Calculated properties

DFT (r2SCAN) run on CrS (space group P63/mmc) finished: bulk modulus = 88 GPa
DFT (r2SCAN) run on hexagonal Mg₂Nb₃VN₆ (space group P6₃/mcm, hexagonal) finished: bulk modulus = 250 GPa
DFT (r2SCAN) run on tetragonal HfSi₃ (space group I4/mmm, tetragonal) finished: magnetic moment = 0.00 μB per atom
DFT (r2SCAN) run on Mn2GaPo (space group I4/mmm) finished: bulk modulus = 25 GPa
DFT (r2SCAN) run on tetragonal Li₄Mn(PO₄)P (space group P-42₁m, tetragonal), (100) surface (remark: perhaps lowered by a distortion) finished: surface energy = 1.23 J/m²
DFT (r2SCAN) run on monoclinic ZrTa₅C₂ (space group C2/m, monoclinic) finished: density = 13.62 g/cm³, energy above competing phases = 47 meV/atom, cohesive energy = 8.08 eV/atom, states at Fermi level = 0.58 per eV per atom
DFT (r2SCAN) run on monoclinic V₂O₅ (space group Cc, monoclinic) finished: magnetic moment = 0.00 μB per atom
DFT (r2SCAN) run on Sc5Ge2 (space group C2/c) finished: formation energy = -0.64 eV per atom